An ordered monolayer of the alcohol C10H5F17O (R-OH → RO* + ½ H2, R = 1H,1H,2H,2H-perfluorodecyl) on adsorbate-free Ta(110) surface (surface density 3.26 molecules per nm², 1 in each cell) was studied in optB88-vdW on rev-vdW-DF2 geometries (remark: this kind of calculation missed its lab check; such changes were mostly too negative; noisy by about 0.05 eV), where its overlayer-induced change in work function ΔW equals 0.00 eV.

An ordered monolayer of the thiol C11H24OS (R-SH → RS* + H*, R = 11-hydroxyundecyl, H* on a surface anion) on uncovered (101̄0) surface of hexagonal wurtzite-type ZnO (surface density 4.47 molecules per nm², 3 in each cell) was studied in rev-vdW-DF2 (remark: this kind of calculation missed its lab check; such changes were mostly too negative), where its surface-dipole contribution to the work function change on coating (vacuum-level step, no band bending) equals -0.93 eV.

An ordered monolayer of the phosphonic acid C8H19O3P (R-PO(OH)2 → RPO3* + H2, R = octyl) on bare Al(111) (4.15 molecules per nm², 2 per cell) was studied in BEEF-vdW on rev-vdW-DF2 geometries (remark: this kind of calculation missed its lab check; such changes were mostly too negative; a thicker slab binds a little more weakly), where its overlayer-induced change in work function ΔW equals -1.00 eV.

Within rev-vdW-DF2, an ordered monolayer of the phosphonic acid C6H2F5O3P (R-PO(OH)2 → RPO3H* + ½ H2, R = pentafluorophenyl) on adsorbate-free Pt(111) surface (surface density 4.28 molecules per nm², 2 in each cell) (remark: this kind of calculation missed its lab check; such changes were mostly too negative) is found to have an overlayer-induced change in work function ΔW of -0.44 eV.

Within optB88-vdW on rev-vdW-DF2 geometries, an ordered monolayer of the phosphonic acid C18H39O3P (R-PO(OH)2 → RPO3H* + H*, R = octadecyl, H* on a surface anion) on bare GaN(10-10) (2.43 molecules per nm², 2 per cell) (remark: this kind of calculation missed its lab check; such changes were mostly too negative; protons moved, so the layer isn't quite the equation's product) is found to have a surface-dipole contribution to the work function change on coating (vacuum-level step, no band bending) of 0.70 eV.

An ordered monolayer of the alcohol C12H26O (R-OH → RO* + ½ H2, R = dodecyl) on bare Cu(100) (3.94 molecules per nm², 1 per cell) was studied in r2SCAN+rVV10 on rev-vdW-DF2 geometries (remark: this kind of calculation missed its lab check; such changes were mostly too negative), where its overlayer-induced change in work function ΔW equals -0.67 eV.

Within BEEF-vdW on rev-vdW-DF2 geometries, an ordered monolayer of the thiol C2H6S (R-SH → RS* + ½ H2, R = ethyl) on adsorbate-free Ir(111) surface (surface density 4.49 molecules per nm², 2 in each cell) (remark: this kind of calculation missed its lab check; such changes were mostly too negative) is found to have an overlayer-induced change in work function ΔW of -1.94 eV.

An ordered monolayer of the phosphonic acid C11H25O4P (R-PO(OH)2 → RPO3H* + ½ H2, R = 11-hydroxyundecyl) on adsorbate-free Ni(111) surface (surface density 3.21 molecules per nm², 1 in each cell) was studied in optB88-vdW on rev-vdW-DF2 geometries (remark: this kind of calculation missed its lab check; such changes were mostly too negative; noisy by about 0.05 eV), where its overlayer-induced change in work function ΔW equals -1.06 eV.